{"formula": "lone Cu adatom on an Ta-doped Cu(100) surface (1/4 of top-layer sites substituted)", "xc": "r²SCAN+rVV10", "remark": "the adatom is partly embedded, or the surface buckles under it; the added element's arrangement is assumed", "nearest-neighbor Cu distance at the lowest-energy site [angstrom]": 2.36, "adsorption height at the most stable site, measured from the clean surface's topmost atom [angstrom]": 1.27, "net atomic charge from Bader analysis at the most stable site [e]": -0.18, "adatom spin moment magnitude (Hirshfeld) at the preferred adsorption site [μB]": 0.00}